{"formula": "gallium nitride (GaN)", "case": "Mo in an interstitial position, net spin 3 μB at charge +3 and 2 μB at charge +2", "xc": "r2SCAN + one-dimensional multiphonon theory with HSE06 coupling", "remark": "the repulsion is overstated; such values missed their lab check badly, and real capture can be far faster", "direct multiphonon capture cross-section at 300 K (hole capture at charge +2) [cm²]": 3.2e-20}
{"formula": "B in place of one Co atom 2.1 Å below the Al/Co-terminated CoAl(110) surface", "case": "B relaxes off the site", "xc": "r2SCAN+rVV10 on rescaled rev-vdW-DF2 geometries", "remark": "the same calculation in rev-vdW-DF2 missed its lab check on pure metals; the slab may have a lower magnetic state; reference state: run without spin, though it may be magnetic", "segregation energy (from the like site 4.1 Å deep, negative if this site is favored) [eV]": -1.18}
{"formula": "free pair of neutral zinc and strontium atoms", "case": "lowest electronic state found, the interaction energy over the bare nuclei's repulsion", "xc": "scalar-relativistic r2SCAN", "remark": "not checked against measurements", "screening function (0.6 Å apart)": 0.0377, "screening function (0.7 Å apart)": 0.0242, "screening function (0.8 Å apart)": 0.0159, "screening function (0.9 Å apart)": 0.0109, "screening function (1 Å apart)": 0.00774, "screening function (1.1 Å apart)": 0.00559}
{"formula": "gas-phase reaction InMe(OH)2 → In(OH)2 + Me", "xc": "r2SCAN-D4//PBE0-D3(BJ)", "remark": "not checked against measurements", "bond dissociation enthalpy at 298 K [kJ/mol]": 230.7}
{"formula": "polar orthorhombic (Pca21) Hf0.5Zr0.5O2 with Ga on 12.5% of the cation sites and Ta on 12.5% of the cation sites", "case": "stress-free, one quasi-random Hf12Zr12Ga4Ta4O64 cell", "xc": "r2SCAN+rVV10", "mean Born effective charge of Ga [e]": 3.60, "mean Born effective charge of Hf [e]": 5.27, "mean Born effective charge of Zr [e]": 5.32, "mean Born effective charge of Ta [e]": 6.20, "mean Born effective charge of O [e]": -2.60}
{"formula": "amorphous In-Ga-Zn oxide (In:Ga:Zn = 4:2:3)", "case": "Zn atom (with a share of the trapped electrons; neighbours O at 1.91, 1.91 and 2.11 Å; nearest metal In at 2.70 Å; 3.77 Å from the defect) at interstitial H (charge -1; as a hydroxyl; nearest metals In at 2.4 Å, In at 2.5 Å, Ga at 2.9 Å, Ga at 2.9 Å and In at 3.1 Å)", "xc": "HSE06 ΔSCF on r2SCAN geometries", "remark": "not checked against measurements; a learned potential made the glass; it may ionize in a larger cell; metals trap two of the electrons, and in HSE06 such forms are almost never as stable as charge +1; includes a lasting rearrangement of the glass; without the cell's charged background, about 0.2 eV higher per unit of positive charge", "core-level Zn 2p binding-energy shift (relative to its element's mean in the defect-free film) [eV]": -0.42}
{"formula": "amorphous oxide of Ga and Zn in the atomic ratio 1:1", "case": "Zn atom (bonded to 4 O at 1.92 to 2.10 Å), defect-free, quenched sample 2", "xc": "r2SCAN with semicore states", "remark": "such values missed their lab check; a learned potential made the glass", "quadrupole coupling C_Q of ⁶⁷Zn [MHz]": 20.1}
{"formula": "intermetallic LiAg2Al", "sg": "#225", "xc": "DFT (PBEsol)", "remark": "not checked against measurements", "product ρλ of resistivity and mean free path (constant mean free path) [×10⁻¹⁶ Ω m²]": 8.64}
{"formula": "amorphous In-Ga oxide (In:Ga = 1:5)", "case": "O atom (bonded to 3 Ga; 3.43 Å from the defect) at an O vacancy holding two H (charge 0; as two H on metals; the missing O was bonded to 1 In and 3 Ga; nearest metals Ga at 2.1 Å, Ga at 2.1 Å, In at 2.3 Å, Ga at 2.8 Å and In at 3.5 Å)", "xc": "r2SCAN meta-GGA", "remark": "not checked against measurements; a learned potential made the glass; with the core hole its sign may differ", "initial-state O 1s binding-energy shift (relative to its element's mean in the defect-free film) [eV]": -0.73, "initial-state O 1s binding-energy shift (relative to the same atom without the defect) [eV]": -0.04}
{"formula": "clean m-HfO2(-111)", "case": "C atom (in C5HF6O2; bonded to 3 F and C; C-F 1.32 to 1.38 Å, C-C 1.53 Å) of reacted hexafluoroacetylacetone (enol) (split into C5HF6O2 (on Hf) and H (on O)), coverage 0.76 per nm²", "xc": "PBEsol ΔSCF on r2SCAN+rVV10 geometries", "remark": "its lab check passed, but had no case like this; other products may be lower; less sure, as electrons probably drifted into a level that the hole pulls down", "core-level C 1s binding energy (from the vacuum level of the adsorbate-free surface, calibrated to one measured line) [eV]": 297.89}
{"formula": "non-crystalline In–Ga–Zn oxide with [In]:[Ga]:[Zn] = 1:1:2", "case": "O atom (bonded to 2 Ga and 1 Zn; 3.23 Å from the defect) at interstitial H (charge +1; as a hydroxyl; nearest metals Ga at 2.5 Å, Zn at 2.6 Å, Zn at 2.6 Å, Ga at 2.7 Å and In at 2.7 Å)", "xc": "r2SCAN meta-GGA", "remark": "such values missed their lab check; a learned potential made the glass", "quadrupole coupling C_Q of ¹⁷O [MHz]": 4.69, "field-gradient asymmetry η": 0.56}
{"formula": "MoCl5 adsorbate on the Si termination of hexagonal MoSi2(10-11)", "xc": "rev-vdW-DF2", "remark": "the surface itself rearranges", "zero-point energy change on adsorption [eV]": 0.03, "net Bader charge on the adsorbate [e]": -1.74, "work function change on adsorption (one adsorbate per 1.07 nm²) [eV]": 0.43, "highest harmonic wavenumber of the adsorbate [cm-1]": 339}
{"formula": "4H-SiC", "sg": "#186", "case": "complex of an O-on-C substitution and a B-on-C substitution, 4H polytype, charge 0, spin 1/2, on the hexagonal site of C and the quasi-cubic site of C, about Cs symmetry", "xc": "PBEsol on HSE06 geometries", "net spin on all the B atoms [electrons]": 0.01, "net spin on all the C atoms [electrons]": 0.23, "net spin on all the O atoms [electrons]": 0.10, "net spin on all the Si atoms [electrons]": 0.67}
{"formula": "CC(O)CHCO(ads) → OCCHCO(ads) + C(ads) on Co(0001)", "xc": "rev-vdW-DF2", "remark": "this method missed its lab check", "activation barrier from the adsorbed reactant [eV]": 0.62}
{"formula": "non-crystalline In–Ga–Zn oxide with [In]:[Ga]:[Zn] = 4:1:1", "case": "O atom (bonded to 2 In, 1 Ga and 1 Zn; 2.53 Å from the defect) at an O vacancy holding one H (charge +1; as H on metal; the missing O was bonded to 3 In and 1 Ga; nearest metals In at 2.2 Å, In at 2.2 Å, In at 2.3 Å, Ga at 2.4 Å and In at 3.1 Å)", "xc": "r2SCAN meta-GGA", "remark": "such values missed their lab check; a learned potential made the glass", "quadrupole coupling C_Q of ¹⁷O [MHz]": 4.56, "field-gradient asymmetry η": 0.31}
{"formula": "Mo_Si defect 0.6 Å beneath the Co/Si-terminated (100) surface of CoSi", "xc": "RPBE on rescaled rev-vdW-DF2 geometries", "remark": "the same calculation in rev-vdW-DF2 missed its lab check on pure metals; the clean slab may be magnetic", "substitution energy (Mo taken from solid Mo, Si returned to solid Si) [eV]": 1.56}
{"formula": "(100) 180° domain wall in orthorhombic Pca21 Hf0.5Zr0.5O2", "case": "with the tetragonal pattern reversed and the polar layers in register, cations ordered in planes that alternate along c, at -1% biaxial strain across the polar axis", "xc": "r2SCAN+rVV10", "remark": "not checked against measurements; the cell's two walls differ", "wall energy [mJ/m²]": 219.6, "barrier for the whole wall to move one step (with oxygen crossing the cation plane) [mJ/m²]": 41.3, "field that removes the barrier for the whole wall to move at 0 K (with oxygen crossing the cation plane) [MV/cm]": 3.2}
{"formula": "bare Cu(111) surface", "case": "reaction Zr(NMe2)4 → Zr(NMe2)3* + NMe2* (Zr(NMe2)4 = tetrakis(dimethylamido)zirconium) at a full inhibitor layer of acetic acid (bound by AcOH → C2H3O2* + ½ H2; 6.7 per nm²), 1.48 nm² cell", "xc": "optB88-vdW//r2SCAN+rVV10", "remark": "not checked against measurements; a surface atom is drawn up, over an unknown barrier; the inhibitors move aside, over an unknown barrier", "reaction energy (from the separated reactants to the adsorbed products) [eV]": -0.14}
{"formula": "rutile TiO2", "sg": "#136", "case": "complex of H in an interstitial position and H in an interstitial position, charge 0, spin 1, about C1 symmetry, nucleus: Ti with 6 O at 1.98 to 2.04 Å, with the most spin", "xc": "HSE06 hybrid DFT", "remark": "hardly checked against measurements for such a metal; much of the isotropic part may be the PAW potential's error; the orbital term is left out, and may be large", "principal ⁴⁷Ti hyperfine value (smallest in size) [MHz]": 5.73, "principal ⁴⁷Ti hyperfine value (middle in size) [MHz]": 11.1, "principal ⁴⁷Ti hyperfine value (largest in size) [MHz]": 28.9, "core-polarization part of the isotropic ⁴⁷Ti hyperfine coupling [MHz]": 24.5}
{"formula": "substitutional platinum on an titanium site in a-Ti42C17N41", "case": "mean over sites", "xc": "PBEsol on r2SCAN geometries", "remark": "not checked against measurements; a learned potential made the glass", "substitution energy (against bulk Pt and bulk Ti) [eV]": 4.24}
{"formula": "W", "sg": "#229", "case": "suspended (110)-oriented film, 0.67 nm in thickness,, 3 atomic layers, with 7 O atoms/nm² adsorbed in an ordered layer on the top face", "xc": "PBEsol + non-self-consistent spin-orbit coupling on rescaled r2SCAN geometries", "density of states at the Fermi level (per atom of the conductor) [states/(eV atom)]": 0.704}
{"formula": "Al", "case": "Cd at a substitutional site", "xc": "DFT (PBEsol)", "remark": "this method missed its lab check", "change in formation energy at a hydrostatic volume change of -1.5% [meV]": 47, "change in formation energy at a hydrostatic volume change of +1.5% [meV]": -46, "change in formation energy at -2% biaxial strain in the (111) plane [meV]": 76, "change in formation energy at +2% biaxial strain in the (111) plane [meV]": -65, "change in formation energy at -1% strain under uniaxial stress along [100] [meV]": 12, "change in formation energy at +1% strain under uniaxial stress along [100] [meV]": -6}
{"formula": "ferroelectric Pca2_1 Hf0.5Zr0.5O2(001) film sandwiched between Ti-terminated TiN(111) electrodes under short-circuit conditions", "case": "8 cation planes thick, ordered alloy, rock-salt TiN strained to fit the film, abrupt single-domain model, polarization counted from cubic fluorite, with 1/2 F added for each outermost cation at its top interface, polarized toward the top interface, planes counted from the interface that the polarization points away from", "xc": "r2SCAN+rVV10", "remark": "not checked against measurements", "out-of-plane polar cation-anion offset in cation plane 2 [Å]": 0.27, "out-of-plane polar cation-anion offset in cation plane 3 [Å]": 0.28, "out-of-plane polar cation-anion offset in cation plane 4 [Å]": 0.28, "out-of-plane polar cation-anion offset in cation plane 5 [Å]": 0.28, "out-of-plane polar cation-anion offset in cation plane 6 [Å]": 0.28, "out-of-plane polar cation-anion offset in cation plane 7 [Å]": 0.28}
{"formula": "V_O + F near the interface of a-HfO2 on a-InGaZnO4", "case": "0.8 Å into the amorphous InGaZnO4 from interface 1", "xc": "HSE06 hybrid DFT", "remark": "one site in one model; shallow levels aren't counted; includes a wider rearrangement of the stack", "stable charge across the gap of amorphous InGaZnO4 [e]": 1}